Calculated properties

Calculations on Ho$_{4}$GaSbS$_{9}$ (Aea2) with r2SCAN yield an energy offset between the first and second valence bands of 0.00 eV.

Calculations on Li$_{2}$SO$_{4}$·H$_{2}$O (P2$_{1}$) with r2SCAN yield an energy offset between the first and second valence bands of 0.00 eV.

Calculations on LiTlBi$_{2}$O$_{6}$ (R3) with r2SCAN yield an energy offset between the first and second valence bands of 1.24 eV.

Calculations on NaLiTeCl6 (P-31c) with r2SCAN+rVV10 yield an energy offset between the first and second valence bands of 0.00 eV.